[r2SCAN meta-GGA] BaSrPdPtH8 (Cm, no. 8): average distance between Ba and its 12 nearest neighbours = 2.848 angstrom, average distance between Sr and its 12 nearest neighbours = 2.727 angstrom